Simulation summary

r2SCAN+rVV10 run on amorphous Al₂O₃ surface with OH at an areal density of 7.2 nm⁻², surface O atom (bonded to 3 Al; accepting an H bond from O; 2.9 Å below the adsorbate-free surface's top heavy atom) beside reacted PCl3 (split into Cl2P (on O) and HCl (with H from the slab, with no bond to the surface)), at a coverage of 0.90/nm² (remark: one small patch, and a learned potential made the glass; the surface is metastable, as it has a lower form; other products may be lower) finished: distance from O to its nearest bonded Al neighbour = 1.79 Å, largest bond length d(O–Al) = 1.92 Å, acceptor···H separation in the H bond accepted from O–H = 1.67 Å